With transition-state theory on r2SCAN+rVV10, we obtain for the reaction [C6H17N2Si]* + HfCp(OMe)3 → OMe* + [C6H17N2Si]Hf(C5H5)(OMe)2* (HfCp(OMe)3 = (cyclopentadienyl)trimethoxohafnium) at a full inhibitor layer of bis(dimethylamino)dimethylsilane (bound by SiMe2(NMe2)2 → SiC6H17N2* + ½ H2; 1.9 per nm²) on clean Ru(0001) (1.57 nm² supercell, gas pressure 10 Pa) (remark: not checked against measurements; from a constrained structure, not a true saddle; with estimated vibrations) a log10 of the prefactor of the reaction from the adsorbed state in s⁻¹ (250 °C) of 8.4 and a log10 of the rate constant of the reaction from the adsorbed state in s⁻¹ (250 °C) of -15.2.
Calculations on the reaction Ru(dmpd)2 → Ru(dmpd)* + dmpd* (Ru(dmpd)2 = bis(2,4-dimethylpentadienyl)ruthenium) on amorphous MoO3 with 4.1 OH/nm² (model of the native oxide on Mo) (1.46 nm² supercell, gas pressure 10 Pa) with transition-state theory on r2SCAN+rVV10 (remark: this method missed its lab check on sticking probabilities; a structure isn't fully relaxed; from a constrained structure, not a true saddle; includes a surface proton's move; its electronic state is in doubt; one patch of a glass that a learned potential made; with estimated vibrations) yield a log10 of the prefactor of the reaction from the adsorbed state in s⁻¹ (250 °C) of 12.6 and a log10 of the rate constant of the reaction from the adsorbed state in s⁻¹ (250 °C) of -11.8.
With transition-state theory on r2SCAN+rVV10, we obtain for the reaction O-[C3H9Si]* + AlMe3 → O-AlMe2* + [C3H9Si]Me (AlMe3 = trimethylaluminium) at a full inhibitor layer of (dimethylamino)trimethylsilane (bound by SiMe3(NMe2) + H* → SiC3H9* + C2H7N; 2.8 per nm²) on amorphous SiO2 with 4.1×10¹⁴ OH/cm² (1.45 nm² supercell, gas pressure 10 Pa) (remark: not checked against measurements; one patch of a glass that a learned potential made; the slab has a lower form; with estimated vibrations) a log10 of the prefactor of the reaction from the adsorbed state in s⁻¹ (250 °C) of 8.3 and a log10 of the rate constant of the reaction from the adsorbed state in s⁻¹ (250 °C) of -8.1.
With transition-state theory on r2SCAN+rVV10, we obtain for the reaction Mo(CO)6 → MoC6O6(NH2)* (in which the surface's Si-N bond parts, with what it took from the surface in brackets) at a full inhibitor layer of acetylacetone (enol) (bound by Hacac + NH2* → C5H7O2* + NH3; 3.4 per nm²) on amorphous Si3N4 with 4.3 NH2 and 4.3 NH per nm² (1.16 nm² cell, gas at 10 Pa) (remark: not checked against measurements; from a constrained structure, not a true saddle; its edge-sharing tetrahedra may be unusually reactive; one patch of a glass that a learned potential made; the slab has a lower form; with estimated vibrations) a log10 of the prefactor of the reaction from the adsorbed state in s⁻¹ (250 °C) of 12.2 and a log10 of the rate constant of the reaction from the adsorbed state in s⁻¹ (250 °C) of -29.9.